Simulation summary

Q: What does SevenNet-0 (machine-learned potential) give for hexagonal GaScLa₂O₆ (P6̄m2) (remark: without LO-TO splitting)?
A: The top optical phonon is 699 cm-1.

Task: estimate the PET-MAD-S 1.6 (machine-learned potential) result for orthorhombic Al₅P₄Sb (Imm2) (remark: without LO-TO splitting).
Answer: top optical phonon 441 cm-1

Q: What does PBE give for tetragonal CdAgHf₂ (P4mm) (remark: without LO-TO splitting)?
A: The top optical phonon is 156 cm-1.

Task: estimate the PET-OMat-S (machine-learned potential) result for hexagonal Mg₄As₂Te (P6̄m2) (remark: without LO-TO splitting).
Answer: top optical phonon 412 cm-1

Task: estimate the SevenNet-0 (machine-learned potential) result for tetragonal Co₂RuTa (P4/mmm) (remark: without LO-TO splitting).
Answer: top optical phonon 198 cm-1

Q: What does MACE-MPA-0 (machine-learned potential) give for trigonal Ge₃SSe₂ (P3̄m1) (remark: without LO-TO splitting)?
A: The top optical phonon is 217 cm-1.

Task: estimate the Stillinger-Weber (force field) result for an ultrathin sheet of MoSSe (+1% equibiaxial in-plane strain) (remark: without LO-TO splitting).
Answer: top optical phonon 490 cm-1

Task: estimate the PET-OMat-S (machine-learned potential) result for hexagonal SnTiRu (P6₃/mmc) (remark: without LO-TO splitting).
Answer: top optical phonon 276 cm-1